The F interstitial complexed with a substitutional Bi dopant (F_i–Bi_Si) in c-silicon (charge state 0) was studied in r²SCAN (remark: such values missed their lab check; one k-point can split like atoms by about 0.3 eV; the frozen core may make Si's shifts 10 to 20% too large), where its initial-state chemical shift of the Si 2p binding energy with respect to the defect-free host, averaged over 3 atoms located 5.9 Å from the center of the defect equals -0.19 eV. Substitutional B on the C site (BC) in 4H-silicon carbide (4H structure, charge state -1, at the carbon site coordinated by 4 silicon atoms at 1.89 Å) was studied in r²SCAN (remark: such values missed their lab check; the frozen core may make Si's shifts 10 to 20% too large), where its initial-state chemical shift of the Si 2p binding energy with respect to the defect-free host, averaged over 4 atoms located 1.9 Å from the center of the defect equals -1.09 eV. C on Si's site in β-Si3N4 (P63/m) (charge -2) was studied in r²SCAN (remark: such values missed their lab check; the frozen core may make Si's shifts 10 to 20% too large), where its ΔEB(Si 2p) w.r.t. perfect bulk (initial-state approx., 1 atom, 3.4 Å from defect center) equals -0.87 eV, its ΔEB(Si 2p) w.r.t. perfect bulk (initial-state approx., 1 atom, 3.7 Å from defect center) equals -1.96 eV and its ΔEB(Si 2p) w.r.t. perfect bulk (initial-state approx., 1 atom, 3.9 Å from defect center) equals -1.90 eV. Substitutional Sn on the Si site complexed with substitutional N on the O site (SnSi–NO) in quartz (silica) (P3_221, No. 154) (charge state -1) was studied in r²SCAN (remark: such values missed their lab check), where its ΔEB(Si 2p) w.r.t. perfect bulk (initial-state approx., 1 atom, 2.2 Å from defect center) equals -1.94 eV, its initial-state chemical shift of the O 1s binding energy with respect to the defect-free host, averaged over 2 atoms located 2.5 Å from the center of the defect equals -1.39 eV, its ΔEB(O 1s) w.r.t. perfect bulk (initial-state approx., 1 atom, 2.6 Å from defect center) equals -1.42 eV, its ΔEB(O 1s) w.r.t. perfect bulk (initial-state approx., 1 atom, 3.0 Å from defect center) equals -1.04 eV, its ΔEB(O 1s) w.r.t. perfect bulk (initial-state approx., 1 atom, 3.1 Å from defect center) equals -0.76 eV and its ΔEB(O 1s) w.r.t. perfect bulk (initial-state approx., 1 atom, 3.3 Å from defect center) equals -1.21 eV. Within r²SCAN, substitutional S on the Si site (SSi) in zincblende Si0.5Ge0.5 (F-43m, No. 216) (ordered alloy, charge state +2) (remark: such values missed their lab check; one k-point can split like atoms by about 0.3 eV; the frozen core may make Si's shifts 10 to 20% too large) is found to have an initial-state chemical shift of the Si 2p binding energy with respect to the defect-free host, averaged over 9 atoms located 3.9 Å from the center of the defect of 0.54 eV and an initial-state chemical shift of the Si 2p binding energy with respect to the defect-free host, averaged over 3 atoms located 4.0 Å from the center of the defect of 0.55 eV. Substitutional F on the O site (FO) in sinoite (disilicon dinitride oxide) (charge state +1) was studied in r²SCAN (remark: such values missed their lab check; the frozen core may make Si's shifts 10 to 20% too large), where its initial-state chemical shift of the Si 2p binding energy with respect to the defect-free host, averaged over 2 atoms located 1.8 Å from the center of the defect equals 1.52 eV, its initial-state chemical shift of the Si 2p binding energy with respect to the defect-free host, averaged over 2 atoms located 3.4 Å from the center of the defect equals 0.69 eV and its ΔEB(Si 2p) w.r.t. perfect bulk (initial-state approx., 1 atom, 3.7 Å from defect center) equals 0.68 eV.